DFT results

[r²SCAN] orthorhombic Co₂Ge₃Sm₃ (Cmcm, no. 63): 11 component of the elastic stiffness tensor in Voigt notation = 187 GPa, 12 component of the elastic stiffness tensor in Voigt notation = 67.1 GPa, 13 component of the elastic stiffness tensor in Voigt notation = 45.4 GPa, 22 component of the elastic stiffness tensor in Voigt notation = 138 GPa, 23 component of the elastic stiffness tensor in Voigt notation = 41.7 GPa, 33 component of the elastic stiffness tensor in Voigt notation = 177 GPa
[r²SCAN+rVV10] triclinic Br₈CsH₂Sb (P-1, no. 2): normalized first moment of the occupied H 1s projected density of states about the VBM = -5.04 eV, 4p-projected electron count per Br site in the occupied bands = 5.3, normalized first moment of the occupied Br 4p projected density of states about the VBM = -1.53 eV
[r²SCAN+U] tetragonal FeO₆SbSr₂ (I4/m, no. 87): ∂Eg/∂p = 7.3 meV/GPa, computed derivative of the band gap with respect to ln V = -1.20 eV, computed V(∂Eg^dir/∂V) = 0.06 eV, fractional change in magnetic moment per fractional change in volume = 0.00, incompressibility K = 165 GPa
[r²SCAN] tetrataenite (FeNi): mean net atomic charge of Fe from Bader analysis = 0.32 e, mean net atomic charge of Ni from Bader analysis = -0.32 e